SrCaN (#12)
functional: r2SCAN+rVV10
interlayer spacing in the crystal: 6.71 Å
minimum interlayer atom–atom distance: 4.55 Å

(1 0 0) NiPtSb₄ surface (#10), terminated by half a layer of Pt, with Sb beneath
functional: r²SCAN
surface energy σ: 0.85 J m-2

(0 0 1) ReOF₄ surface (#15), O-terminated, with F and ReF₂ beneath, from the bulk band edges
functional: HSE06
IP: 7.97 eV

(0 0 1) Sr₂Zn₄Ga₃Sn surface (#115), terminated by half a layer of Zn, with Sr beneath
functional: r²SCAN
work function: 3.41 eV

Ga4TiO8 (C2/m), (20-1) surface, ending in O over Ga
functional: r²SCAN
surface energy σ: 0.86 J m-2

(2 1 0) NaCl-type SrS surface, SrS-terminated, with SrS beneath, from the bulk band edges
functional: HSE06
IP: 5.22 eV

Sr₃GaN₃ (#176), Ga-on-Sr antisite defect
functional: DD-RSH-CAM
remark: further charges may be stable
donor level (+/0) above Ev: 1.72 eV
donor level (+/0) below Ec: 0.02 eV

PbAt2 (R-3m)
functional: r2SCAN+rVV10
exfoliation energy normalised by in-plane area: 13.0 meV Å⁻²
E_exfoliation: 80 meV atom⁻¹
exfoliation energy E_exf referenced to a more stable stacking sequence: 13.4 meV Å⁻²

MgCu₂ (#227), neutral Cu vacancy, at the Cu-rich extreme
functional: r²SCAN
formation energy without structural relaxation: 1.24 eV
variation of the total magnetic moment: 0.0 μ_B

ScVO₄ (#63), Mg-on-Sc substitution, optimal growth conditions for forming the defect
functional: r2SCAN with HSE06 band edges
formation energy with the Fermi level at midgap: 0.64 eV

Sr2ZnMoO6 (I4/m), (101) surface, ending in half a plane of Zn over O, from the bulk band edges
functional: r²SCAN
EA: 2.70 eV

(1 0 0) MgAl₄O₇ surface (#15), O-terminated, with Al beneath, from the bulk band edges
functional: HSE06
EA: 2.57 eV

FeCl₃ (#149)
functional: r2SCAN+U+rVV10
exfoliation energy normalised by in-plane area: 12.4 meV Å⁻²
E_exfoliation: 49 meV atom⁻¹
exfoliation energy E_exf referenced to a more stable stacking sequence: 12.6 meV Å⁻²
ionisation energy I of the free-standing layer: 8.04 eV

(1 1 1) NbCoIrZn surface (#216), terminated by half a layer of Co, with Nb beneath
functional: r²SCAN
work function: 3.89 eV

4H-SiC (#186), Mg-on-Si substitution paired with a Ge-on-Si substitution
functional: r²SCAN
lowest calculated energy vs. the NN pair (charge -2, separation 4.36 Å): -0.11 eV

Ti₂Al₀.₂₅In₀.₇₅C (#194), configurationally random alloy
functional: r²SCAN
enthalpy of formation: -0.79 eV/atom